OH-terminated α-Al2O3(1-102) with terminal and bridging OH densities of 4.1 and 4.1 nm⁻², respectively, surface Al atom (bonded to 5 O; 1.8 Å below the surface's top heavy atom; one of 5 alike) by HSE06 ΔSCF on r2SCAN+rVV10 geometries => binding energy offset of the aluminum 2p3/2 photoemission peak from the substrate's own peak 0.52 eV